First-principles data

compound & space group & case & functional & remark & result \\
\hline
RuAl & Pm$\bar{3}$m & under uniaxial strain perpendicular to (100), in-plane lattice parameters fixed & DFT-r2SCAN & run without spin, though a magnetic state lies lower at the highest stress; past the first instability in r2SCAN & in-plane normal stress component parallel to [010] at the stress maximum (positive if tensile) 21.7 GPa; normal stress along the in-plane direction transverse to [010] at the highest stress (tensile positive, compressive negative) 21.7 GPa; d$_{min}$(Ru–Ru) at peak stress (neighbor pairs of the unstrained lattice) 2.98 Å; largest separation of initially neighboring ruthenium atoms at the highest stress reached 3.70 Å; d$_{min}$(Al–Al) at peak stress (neighbor pairs of the unstrained lattice) 2.98 Å; largest separation of initially neighboring aluminum atoms at the highest stress reached 3.70 Å \\
Si$_{3}$N$_{4}$ & P6$_{3}$/m & isostructural with β-Si$_{3}$N$_{4}$, under isotropic in-plane tensile strain parallel to (11$\bar{2}$0), unconstrained in the perpendicular direction & DFT-r2SCAN & past the first instability in r2SCAN & in-plane normal stress component parallel to [0001] at the stress maximum (positive if tensile) 51.3 GPa; normal stress along the in-plane direction transverse to [0001] at the highest stress (tensile positive, compressive negative) 55.5 GPa; d$_{min}$(Si–N) at peak stress (neighbor pairs of the unstrained lattice) 1.75 Å; maximum Si–N bond length at peak stress (bonds as defined in the unstrained crystal) 2.09 Å \\
Ge & Fd$\bar{3}$m & biaxial tension, ε$_{xx}$ = ε$_{yy}$, σ$_{zz}$ = 0, z ⊥ (110) & DFT-r2SCAN & - & in-plane normal stress component parallel to [001] at the stress maximum (positive if tensile) 12.0 GPa; normal stress along the in-plane direction transverse to [001] at the highest stress (tensile positive, compressive negative) 12.6 GPa; d$_{min}$(Ge–Ge) at peak stress (neighbor pairs of the unstrained lattice) 2.58 Å; largest separation of initially neighboring germanium atoms at the highest stress reached 2.81 Å \\
Mo & Im$\bar{3}$m & biaxial tension, ε$_{xx}$ = ε$_{yy}$, σ$_{zz}$ = 0, z ⊥ (111) & DFT-r2SCAN & past the first instability in r2SCAN & in-plane normal stress component parallel to [1$\bar{1}$0] at the stress maximum (positive if tensile) 39.5 GPa; normal stress along the in-plane direction transverse to [1$\bar{1}$0] at the highest stress (tensile positive, compressive negative) 39.5 GPa; d$_{min}$(Mo–Mo) at peak stress (neighbor pairs of the unstrained lattice) 2.45 Å; largest separation of initially neighboring molybdenum atoms at the highest stress reached 3.45 Å \\
CoSi$_{2}$ & Fm$\bar{3}$m & cubic fluorite phase, isotropic in-plane tensile strain in (100), stress-free along the normal & DFT-r2SCAN & past the first instability in r2SCAN & in-plane normal stress component parallel to [010] at the stress maximum (positive if tensile) 32.4 GPa; normal stress along the in-plane direction transverse to [010] at the highest stress (tensile positive, compressive negative) 32.4 GPa; d$_{min}$(Si–Si) at peak stress (neighbor pairs of the unstrained lattice) 2.35 Å; largest separation of initially neighboring silicon atoms at the highest stress reached 3.29 Å; d$_{min}$(Co–Si) at peak stress (neighbor pairs of the unstrained lattice) 2.61 Å; maximum Co–Si bond length at peak stress (bonds as defined in the unstrained crystal) 2.61 Å \\
AlN & P6$_{3}$mc & wurtzite, uniaxial strain perpendicular to the (11$\bar{2}$0) plane, in-plane lattice parameters fixed & DFT-r2SCAN & past the first instability in r2SCAN & in-plane normal stress component parallel to [0001] at the stress maximum (positive if tensile) 15.1 GPa; normal stress along the in-plane direction transverse to [0001] at the highest stress (tensile positive, compressive negative) 18.0 GPa; d$_{min}$(Al–N) at peak stress (neighbor pairs of the unstrained lattice) 1.92 Å; maximum Al–N bond length at peak stress (bonds as defined in the unstrained crystal) 2.22 Å \\
TiSi2 & Fddd & C54 structure, axes b < a < c, in uniaxial strain normal to (001), lateral lattice held & DFT-r2SCAN & past the first instability in r2SCAN & in-plane normal stress component parallel to [100] at the stress maximum (positive if tensile) 5.94 GPa; normal stress along the in-plane direction transverse to [100] at the highest stress (tensile positive, compressive negative) 9.22 GPa; d$_{min}$(Ti–Si) at peak stress (neighbor pairs of the unstrained lattice) 2.71 Å; maximum Ti–Si bond length at peak stress (bonds as defined in the unstrained crystal) 2.95 Å; d$_{min}$(Si–Si) at peak stress (neighbor pairs of the unstrained lattice) 2.55 Å; largest separation of initially neighboring silicon atoms at the highest stress reached 2.88 Å \\